Computed values

With HSE, we obtain for a regular Si-O bond near the interface of orthorhombic Hf0.5Zr0.5O2(100) on amorphous SiO2 (0.6 Å into the amorphous SiO2 from interface 1, total charge 0, reaction: among the atoms of Si-O + H2O, a step that breaks Hf-O, Hf-O and O-H and forms Hf-O and O-H) (remark: one path at one site in one model; not checked against measurements) an initial-state energy relative to the isolated neutral site and gas-phase H2O of -0.87 eV and an E_FS relative to neutral site + H2O(g) of 0.60 eV.
With RPBE, we obtain for an O vacancy near the interface of HfO2/SiO2 on Si(001) (model 2) (0.8 Å into the amorphous SiO2 from interface 1, the upper (001) face of Si against SiO2, total charge 0, reaction: Si-Si + H2O → Si-OH + H-Si) (remark: one path at one site in one model; not checked against measurements) an initial-state energy relative to the isolated neutral site and gas-phase H2O of 0.43 eV, an E_TS − E(site⁰) − E(H2O, gas) of 1.69 eV and an E_FS relative to neutral site + H2O(g) of -0.91 eV.
Calculations on a regular Si-N bond near the interface of nitrided SiO2 on 4H-SiC(11-20) (0.8 Å into the 4H-SiC from interface 1, total charge 0, reaction: among the atoms of Si-N + H2O, a step that breaks Si-O and O-H and forms Si-O, Si-O and N-H) with HISS (remark: one path at one site in one model; not checked against measurements) yield an initial-state energy relative to the isolated neutral site and gas-phase H2O of 0.20 eV and an E_FS relative to neutral site + H2O(g) of 0.76 eV.
Calculations on regular network Zn-O bond near the interface of a-InGaZn4O7 with an a-Al2O3 overlayer (0.1 Å into the amorphous InGaZn4O7 from interface 2, total charge 0, reaction: Zn-O + H2O → Zn-OH + H-O) with HISS (remark: one path at one site in one model; the bonds that change differ from those named; an end point may not be fully relaxed; not checked against measurements) yield an initial-state energy relative to the isolated neutral site and gas-phase H2O of 0.36 eV.
Calculations on a vacant O site near the interface of (001)-oriented monoclinic HfO2 on amorphous SiO2 (2.2 Å into the amorphous SiO2 from interface 1, total charge 0, reaction: Si-Si + H2O → Si-OH + H-Si) with HISS (remark: one path at one site in one model; an end point may not be fully relaxed; not checked against measurements) yield an initial-state energy relative to the isolated neutral site and gas-phase H2O of -0.08 eV and an E_FS relative to neutral site + H2O(g) of -1.19 eV.
With RPBE, we obtain for a regular Si-O bond near the interface of Al2O3 on Si(001) (0.0 Å into the Si from interface 1, the upper (001) face of Si against Al2O3, total charge 0, reaction: Si-O + H2O → Si-OH + H-O) (remark: one path at one site in one model; the bonds that change differ from those named; not checked against measurements) an initial-state energy relative to the isolated neutral site and gas-phase H2O of 0.51 eV, an E_TS − E(site⁰) − E(H2O, gas) of 2.59 eV and an E_FS relative to neutral site + H2O(g) of 1.84 eV.
With HSE, we obtain for regular network In-O bond near the interface of a-InGaZnO4 with an a-Al2O3 overlayer (2.0 Å into the amorphous InGaZnO4 from interface 1, total charge 0, reaction: In-O + H2O → In-OH + H-O) (remark: one path at one site in one model; the bonds that change differ from those named; not checked against measurements) an initial-state energy relative to the isolated neutral site and gas-phase H2O of 0.12 eV, an E_TS − E(site⁰) − E(H2O, gas) of 0.41 eV and an E_FS relative to neutral site + H2O(g) of -0.04 eV.
Calculations on regular network Zn-O bond near the interface of a-InGaZnO4 with an a-HfO2 overlayer (0.4 Å into the amorphous HfO2 from interface 1, total charge 0, reaction: Zn-O + H2O → Zn-OH + H-O) with r²SCAN (remark: one path at one site in one model; not checked against measurements) yield an initial-state energy relative to the isolated neutral site and gas-phase H2O of -0.61 eV, an E_TS − E(site⁰) − E(H2O, gas) of 0.77 eV and an E_FS relative to neutral site + H2O(g) of -0.75 eV.